First-principles data

Compound  Case  Theory  Remark  Activation barrier (from the adsorbed state) [eV]  Transition-state energy (relative to the separated reactants) [eV]  Reverse barrier (from an intermediate) [eV]
α-cristobalite SiO2(101) surface with 4.9 single silanols/nm²  etch step (*O)SnF3 + H2O(g) → *OH + SnF3(OH)(g) (H2O breaking the last Sn-O back bond; once the site has reacted with 2 HF; Sn in place of the reacting Si atom; the site also has a dative bond to *OH), 1.63 nm² surface cell  HSE06-D3(BJ)//r²SCAN+rVV10 with a ωB97M-V cluster correction  r2SCAN+rVV10 missed its lab check on barriers; a higher saddle may lie on the way; other bonds change too; the saddle may be that of another motion  0.98  0.08  0.46